polar orthorhombic HfO2 with Si substituting for 6.25% of the cations ((001) film, +1% biaxial strain, Hf30Si2O64 SQS cell, single domain, axis 1 = long axis, axis 3 ∥ P (fluorite reference)) was studied in PBEsol (remark: not checked against measurements; the polar phase is strongly distorted), where its elastic stiffness coefficient c44 (Voigt notation) equals 78 GPa, its elastic stiffness coefficient c55 (Voigt notation) equals 36 GPa and its elastic stiffness coefficient c66 (Voigt notation) equals 79 GPa.
Within r2SCAN+rVV10, polar orthorhombic (Pca21) HfO2 with Y on 12.5% of the cation sites, Ti on 6.25% of the cation sites and compensating vacancies on 3.12% of the O sites (stress-free, one quasi-random Hf26Y4Ti2O62 cell, single domain, axis 1 the long one and 3 along the polarization as counted from fluorite) (remark: not checked against measurements; the polar phase is strongly distorted) is found to have an elastic stiffness coefficient c44 (Voigt notation) of 78 GPa, an elastic stiffness coefficient c55 (Voigt notation) of 71 GPa and an elastic stiffness coefficient c66 (Voigt notation) of 93 GPa.
Gd-substituted polar orthorhombic ZrO2 with Gd on 6.25% of cation sites and 1.56% of the O sites vacant to compensate it ((001) film, +3% biaxial strain, Zr30Gd2O63 SQS cell, single domain, axis 1 = long axis, axis 3 ∥ P (fluorite reference)) was studied in r2SCAN+rVV10 (remark: not checked against measurements), where its elastic stiffness coefficient c44 (Voigt notation) equals 70 GPa, its elastic stiffness coefficient c55 (Voigt notation) equals 45 GPa and its elastic stiffness coefficient c66 (Voigt notation) equals 76 GPa.
polar orthorhombic (Pca21) ZrO2 with Ge on 6.25% of the cation sites ((111) film at -1% biaxial strain, one quasi-random Zr30Ge2O64 cell, single domain, axis 1 the long one and 3 along the polarization as counted from fluorite) was studied in PBEsol (remark: not checked against measurements), where its elastic stiffness coefficient c44 (Voigt notation) equals 76 GPa, its elastic stiffness coefficient c55 (Voigt notation) equals 66 GPa and its elastic stiffness coefficient c66 (Voigt notation) equals 105 GPa.
polar orthorhombic (Pca21) Hf0.5Zr0.5O2 with Cr on 12.5% of the cation sites and compensating vacancies on 3.12% of the O sites (stress-free, one quasi-random Hf14Zr14Cr4O62 cell, single domain, axis 1 the long one and 3 along the polarization as counted from fluorite) was studied in LDA (remark: not checked against measurements), where its elastic stiffness coefficient c44 (Voigt notation) equals 82 GPa, its elastic stiffness coefficient c55 (Voigt notation) equals 72 GPa and its elastic stiffness coefficient c66 (Voigt notation) equals 117 GPa.
Within r2SCAN, Ca-substituted polar orthorhombic ZrO2 with Ca on 3.12% of cation sites and 1.56% of the O sites vacant to compensate it (unstressed, one Zr31CaO63 special quasi-random structure, single-domain, long axis labelled 1, positive 3 along the polarization relative to the fluorite parent phase) (remark: not checked against measurements) is found to have an elastic stiffness coefficient c44 (Voigt notation) of 81 GPa, an elastic stiffness coefficient c55 (Voigt notation) of 75 GPa and an elastic stiffness coefficient c66 (Voigt notation) of 109 GPa.
Within r2SCAN+rVV10, o-ZrO2 (Pca2₁, polar) with 4.69% of O sites vacant and uncompensated (no applied stress, Zr32O61 model cell, single-domain crystal, axis convention: 1 the longest axis, 3 parallel to P on the fluorite-referenced branch) (remark: not checked against measurements) is found to have an elastic stiffness coefficient c44 (Voigt notation) of 87 GPa, an elastic stiffness coefficient c55 (Voigt notation) of 90 GPa and an elastic stiffness coefficient c66 (Voigt notation) of 127 GPa.
polar orthorhombic (Pca21) HfO2 with Sc on 9.38% of the cation sites and P on 9.38% of the cation sites (unstressed, one Hf26Sc3P3O64 special quasi-random structure, single-domain, long axis labelled 1, positive 3 along the polarization relative to the fluorite parent phase) was studied in LDA (remark: not checked against measurements), where its elastic stiffness coefficient c44 (Voigt notation) equals 80 GPa, its elastic stiffness coefficient c55 (Voigt notation) equals 69 GPa and its elastic stiffness coefficient c66 (Voigt notation) equals 91 GPa.
Ba-substituted polar orthorhombic Hf0.5Zr0.5O2 with Ba on 6.25% of cation sites and 3.12% of the O sites vacant to compensate it (unstressed, one Hf15Zr15Ba2O62 special quasi-random structure, single-domain, long axis labelled 1, positive 3 along the polarization relative to the fluorite parent phase) was studied in r2SCAN+rVV10 (remark: not checked against measurements), where its elastic stiffness coefficient c44 (Voigt notation) equals 87 GPa, its elastic stiffness coefficient c55 (Voigt notation) equals 80 GPa and its elastic stiffness coefficient c66 (Voigt notation) equals 105 GPa.
Sc-substituted polar orthorhombic ZrO2 with Sc on 6.25% of cation sites and 1.56% of the O sites vacant to compensate it ((001) film, 0% biaxial strain, Zr30Sc2O63 SQS cell, single domain, axis 1 = long axis, axis 3 ∥ P (fluorite reference)) was studied in LDA (remark: not checked against measurements), where its elastic stiffness coefficient c44 (Voigt notation) equals 80 GPa, its elastic stiffness coefficient c55 (Voigt notation) equals 85 GPa and its elastic stiffness coefficient c66 (Voigt notation) equals 118 GPa.
Within LDA, Al-substituted polar orthorhombic ZrO2 with Al on 6.25% of cation sites and 1.56% of the O sites vacant to compensate it ((001) film, 0% biaxial strain, Zr30Al2O63 SQS cell, single domain, axis 1 = long axis, axis 3 ∥ P (fluorite reference)) (remark: not checked against measurements) is found to have an elastic stiffness coefficient c44 (Voigt notation) of 68 GPa, an elastic stiffness coefficient c55 (Voigt notation) of 59 GPa and an elastic stiffness coefficient c66 (Voigt notation) of 101 GPa.
Within PBEsol, Lu-substituted polar orthorhombic ZrO2 with Lu on 12.5% of cation sites and 3.12% of the O sites vacant to compensate it (unstressed, one Zr28Lu4O62 special quasi-random structure, single-domain, long axis labelled 1, positive 3 along the polarization relative to the fluorite parent phase) (remark: not checked against measurements) is found to have an elastic stiffness coefficient c44 (Voigt notation) of 53 GPa, an elastic stiffness coefficient c55 (Voigt notation) of 59 GPa and an elastic stiffness coefficient c66 (Voigt notation) of 92 GPa.
Within LDA, polar orthorhombic (Pca21) Hf0.5Zr0.5O2 with Be on 3.12% of the cation sites and compensating vacancies on 1.56% of the O sites ((001) film at -2% biaxial strain, one quasi-random Zr16Hf15BeO63 cell, single domain, axis 1 the long one and 3 along the polarization as counted from fluorite) (remark: not checked against measurements) is found to have an elastic stiffness coefficient c44 (Voigt notation) of 87 GPa, an elastic stiffness coefficient c55 (Voigt notation) of 82 GPa and an elastic stiffness coefficient c66 (Voigt notation) of 129 GPa.
Within r2SCAN+rVV10, polar orthorhombic (Pca21) ZrO2 with Gd on 6.25% of the cation sites and F on 3.12% of the anion sites (stress-free, one quasi-random Zr30Gd2O62F2 cell, single domain, axis 1 the long one and 3 along the polarization as counted from fluorite) (remark: not checked against measurements) is found to have an elastic stiffness coefficient c44 (Voigt notation) of 82 GPa, an elastic stiffness coefficient c55 (Voigt notation) of 82 GPa and an elastic stiffness coefficient c66 (Voigt notation) of 117 GPa.
Be-substituted polar orthorhombic ZrO2 with Be on 3.12% of cation sites and 1.56% of the O sites vacant to compensate it ((001) film, -2% biaxial strain, Zr31BeO63 SQS cell, single domain, axis 1 = long axis, axis 3 ∥ P (fluorite reference)) was studied in LDA (remark: not checked against measurements), where its elastic stiffness coefficient c44 (Voigt notation) equals 81 GPa, its elastic stiffness coefficient c55 (Voigt notation) equals 86 GPa and its elastic stiffness coefficient c66 (Voigt notation) equals 128 GPa.
Within r2SCAN+rVV10, polar orthorhombic (Pca21) Hf0.5Zr0.5O2 with Pb on 9.38% of the cation sites and compensating vacancies on 4.69% of the O sites (stress-free, one quasi-random Zr15Hf14Pb3O61 cell, single domain, axis 1 the long one and 3 along the polarization as counted from fluorite) (remark: not checked against measurements) is found to have an elastic stiffness coefficient c44 (Voigt notation) of 78 GPa, an elastic stiffness coefficient c55 (Voigt notation) of 72 GPa and an elastic stiffness coefficient c66 (Voigt notation) of 92 GPa.